Calculated properties

bare Cu(111), surface Cu atom (bonded to 9 Cu, and to W of the adsorbate; level with the adsorbate-free surface's top heavy atom) beside reacted W(CO)6 (split into C5O5W (on Cu) and CO (on Cu)), coverage 1.14 per nm² | r2SCAN ΔSCF on r2SCAN+rVV10 geometries (remark: its lab check passed, but had no case like this; other products may be lower) | copper 2p3/2 electron binding energy below the Fermi level after calibration against a single experimental peak 932.68 eV | Cu 2p3/2 BE shift from the substrate signal -0.13 eV | initial-state Cu 2p3/2 chemical shift referenced to the substrate signal -0.17 eV | ΔBE_final(Cu 2p3/2) vs. substrate peak 0.04 eV